| Formula | Space group | Case | Functional | Remark | Result |
|---|---|---|---|---|---|
| rhodium | Fm-3m, cubic | freestanding 0.67 nm thick membrane with (110) surface orientation, made, at 300 K, for charge transport in the [001] direction in a slab of 5 atomic planes | r²SCAN | not checked against measurements; magnetic here, unlike the bulk, perhaps spuriously; functionals differ widely on its moments | Sharvin conductance per unit width 13.5 G₀/nm; area-normalized ballistic conductance 1.56 ×10¹⁵ S/m²; ballistic conductance per unit area relative to bulk 0.654; electrical conductivity normalized to the bulk value for the same constant relaxation time 0.505; majority-spin fraction of the ballistic conductance 55 % |
| amorphous InGaZnO4 of low density (4.75 g/cm³) | - | O atom (bonded to 2 In and 1 Ga; 3.67 Å from the defect) at interstitial H (charge -1; as a hydroxyl; nearest metals In at 2.6 Å, Zn at 2.7 Å, In at 2.7 Å, Ga at 3.0 Å and Ga at 3.1 Å) | r²SCAN | not checked against measurements; a learned potential made the glass; metals trap two of the electrons, and in HSE06 such forms are almost never as stable as charge +1; without the cell's charged background, about 0.2 eV higher per unit of positive charge; with the core hole its sign may differ | O 1s binding energy shift without final-state effects, relative to the O average in the defect-free film -0.07 eV; change in the atom's initial-state O 1s binding energy on introducing the defect 0.10 eV |
| diamond cubic silicon | Fd-3m, cubic | Nb interstitial, M_tot = 1 μ_B at q = 0, M_tot = 0 μ_B at q = -1 | r²SCAN | such barriers missed their lab check, and real ones can be far lower | classical thermal barrier for electron capture from the 1D configuration-coordinate model, starting charge state 0 0.02 eV; electron capture barrier from Marcus theory (initial charge state 0) 0.02 eV; non-radiative hole-capture barrier by Marcus theory, starting from charge state -1 1.36 eV |
| H-transfer step from adsorbed CH2N to the Ru(10-11) surface, CH2N* → HCN* + H* | - | - | harmonic transition-state theory on RPBE//rev-vdW-DF2 | - | log10 k_fwd (s⁻¹) at 200 °C 8.8; log10 k_fwd (s⁻¹) at 300 °C 9.5; log10 k_fwd (s⁻¹) at 400 °C 10.1; 300 °C reverse rate constant per site at unit coverages, log10(k/s⁻¹) 6.9 |
| an isolated pair of neutral Zn atoms | - | lowest electronic state found, spin-unrestricted | scalar-relativistic MP2 | unlike r2SCAN's | net number of unpaired spins at a separation of 1.4 Å 0.00 |
| a free-standing (01-11) film of 3 cation layers cut from hexagonal (P-3m1) La2O3 | - | indexed on a 3.9 × 3.9 × 6.1 Å cell, bare | HSE06 on r2SCAN+rVV10 geometries | not checked against measurements; the k-mesh can miss a band edge | χ (bulk CBM, two-surface average) 0.22 eV |
| titanium disilicide | Cmcm, orthorhombic | Si excess of 0.2 at.% | PBEsol + transition-state theory with r2SCAN vibrations | the same calculation in r2SCAN missed its lab check on diffusion in compounds; leaves out a mechanism that could be faster; a lower path may exist | activation energy for net-transport (non-tracer) diffusion of whole formula units along the c axis at 300 °C 3.86 eV; base-10 logarithm of the formula-unit diffusion coefficient for net, non-tracer transport parallel to c, in cm²/s, at 100 °C -52.0; base-10 logarithm of the formula-unit diffusion coefficient for net, non-tracer transport parallel to c, in cm²/s, at 300 °C -33.9; base-10 logarithm of the formula-unit diffusion coefficient for net, non-tracer transport parallel to c, in cm²/s, at 400 °C -28.8 |
| gaseous RuF2(CO)4 | - | name: tetracarbonyldifluororuthenium | ωB97M-V//ωB97X-D3(BJ) | - | Ru 4d component of the MO hosting the attached electron after dissociation of the anion 46 %; C 2p component of the MO hosting the attached electron after dissociation of the anion 18 %; C 2s component of the MO hosting the attached electron after dissociation of the anion 14 %; O 2p component of the MO hosting the attached electron after dissociation of the anion 8 %; F 2p component of the MO hosting the attached electron after dissociation of the anion 8 %; fraction of the fragmented anion's excess-electron orbital lying outside the occupied free-atom shells 5 % |
| amorphous 4:1:1 indium-gallium-zinc oxide | - | O atom (bonded to 3 In and 1 Ga at 1.87 to 2.41 Å), pristine, quenched model 3 | HSE06 on r2SCAN geometries | such values missed their lab check; a learned potential made the glass | ¹⁷O quadrupole coupling C_Q (eQV_zz/h) 3.57 MHz |
| gaseous TeH(SiH3) | - | name: hydrido(silyl)tellurium | CCSD(T)//ωB97X-D3(BJ) | not checked against measurements | IP_vert 8.73 eV; adiabatic ionization potential 8.53 eV; electron affinity E(optimized neutral) − E(optimized anion) 0.06 eV; vertical detachment energy of the anion 1.27 eV |
| a shorted capacitor of polar (Pca21) Hf0.5Zr0.5O2 (001) between RuAl(110) electrodes | - | 6 cation planes thick, ordered alloy, CsCl-type RuAl strained to fit the film, abrupt single-domain model, polarization counted from cubic fluorite | HSE06 band edges on the r2SCAN+rVV10 line-up | this method missed its lab check; the film is so thin that its interfaces distort its middle | electron barrier height for polarization directed away from the interface 2.04 eV; Schottky barrier for electrons ΦBn (P toward the contact) 1.94 eV; Φp (P pointing away from the interface) 3.72 eV; hole barrier height for polarization directed toward the interface 3.82 eV |
| amorphous 5:1:6 indium-gallium-zinc oxide | - | O atom (bonded to 1 Ga and 3 Zn; 3.00 Å from the defect) at interstitial H (charge -1; as H on metal; nearest metals Zn at 1.7 Å, In at 2.0 Å, In at 2.6 Å, Zn at 3.0 Å and Ga at 3.1 Å) | LAK on r2SCAN geometries | such values missed their lab check; a learned potential made the glass; usually not the lowest form at this charge | ¹⁷O quadrupole coupling C_Q (eQV_zz/h) -2.85 MHz |
| amorphous 1:1:2 indium-gallium-zinc oxide | - | Zn atom (bonded to 3 O; 3.24 Å from the defect) at an O vacancy holding one H (charge -1; as H on metal; the missing O was bonded to 2 Ga and 1 Zn; nearest metals Ga at 1.6 Å, Zn at 2.0 Å, In at 3.0 Å, Zn at 3.2 Å and Zn at 3.4 Å) | r²SCAN | not checked against measurements; a learned potential made the glass; it may ionize in a larger cell; metals trap two of the electrons, and in HSE06 such forms are almost never as stable as charge +1; includes a lasting rearrangement of the glass; without the cell's charged background, about 0.2 eV higher per unit of positive charge; with the core hole its sign may differ | Zn 1s binding energy shift without final-state effects, relative to the Zn average in the defect-free film 0.80 eV; change in the atom's initial-state Zn 1s binding energy on introducing the defect 0.00 eV |
| amorphous Si3N4 film surface with NH2 and NH site densities of 4.3 and 4.3 nm⁻², respectively | - | reaction MeSO3H → O3SMe* + H* (by O-H scission, opening one of the surface's Si-N bonds; MeSO3H = methanesulfonic acid), supercell area of 1.16 nm² | r2SCAN+rVV10 | one patch of a glass that a learned potential made; the slab has a lower form | Bader atomic charge of the Si atom taking part in the reaction, at the transition state 3.18 e; Bader atomic charge of the N atom taking part in the reaction, at the transition state -1.58 e; Bader atomic charge of the O atom taking part in the reaction, at the transition state -1.52 e; Bader atomic charge of the H atom taking part in the reaction, at the transition state 0.38 e |
| aqueous conversion of [Ni(C2H3O3)(H2O)4]⁺ (octahedral, triplet, ligand bound by 1 alcohol OH and 1 carboxyl O, protonated at coordinated alcohol O) to [Ni(C2H3O3)(H2O)5]⁺ (octahedral, triplet, ligand bound by 1 carboxyl O, protonated at alcohol O) | - | balanced by liquid water; ligand, in any protonation state: glycolate | ωB97M-V/SMD//B3LYP-D4 with 12 explicit outer waters and a learned potential's vibrations | not checked against measurements; unsure by about 10 kJ/mol | standard Gibbs free energy change at 25 °C 17.0 kJ mol⁻¹ |
| Mo(CO)(NO)* → Mo(NO)* + CO* on Mo(111) | - | - | rev-vdW-DF2 | this method puts whole depositions too far uphill | ΔE of reaction with adsorbates at infinite separation 0.19 eV |
| amorphous indium-gallium-magnesium oxide with a cation ratio of In:Ga:Mg = 1:1:1 | - | - | TASK | a learned potential made the glass; not checked against measurements | mean electron effective mass, me* 0.357 m0 |
| Sn-doped polar orthorhombic ZrO2 (Pca2₁) with Sn on 6.25% of cation sites | - | stress-free, one Zr30Sn2O64 SQS, most favourable unconstrained ferroelectric reversal path identified in a cell of 32 f.u. | LDA | not checked against measurements; the saddle is unconfirmed | ferroelectric switching barrier 33.0 meV per formula unit |
| acetone adsorbed on amorphous SiO2 with 4.1 Si-CH3 per nm² | - | coverage 0.69 per nm², intact | HSE06-D3//r2SCAN+rVV10 | not checked against measurements; one small patch, and a learned potential made the glass; at best metastable, as a reacted form is lower in r2SCAN+rVV10 | E_ads (negative for stable adsorption) -0.55 eV |
| gas-phase dissociative electron attachment e⁻ + PdMe → Pd⁻ + CH3 | - | - | CCSD(T)//ωB97X-D3(BJ) | not checked against measurements | thermochemical reaction threshold ΔE(0 K) 1.36 eV |
| amorphous 3:1:1 indium-gallium-zinc oxide | - | O atom (bonded to 3 In and 1 Ga at 1.95 to 2.18 Å), pristine, quenched model 3 | r2SCAN with semicore states | such values missed their lab check; a learned potential made the glass | ¹⁷O quadrupole coupling C_Q (eQV_zz/h) 2.33 MHz |
| layered hexagonal (held flat) AlN with Mg on 2.08% of the cation sites and O on 2.08% of the anion sites | - | stress-free, one quasi-random Al47MgN47O cell | r2SCAN+rVV10 | not checked against measurements | a 3.292 Å; cell length c 4.140 Å |
| the gas-phase dissociation GaHF2⁻ → GaF2⁻ + H | - | - | ωB97M-V//ωB97X-D3(BJ) | not checked against measurements | 0 K dissociation energy 1.42 eV |
| amorphous indium-zinc oxide (1:5 In:Zn) | - | O atom (bonded to 4 Zn at 1.93 to 1.99 Å), pristine, quenched model 2 | LAK on r2SCAN geometries | such values missed their lab check; a learned potential made the glass | ¹⁷O quadrupole coupling C_Q (eQV_zz/h) 1.51 MHz |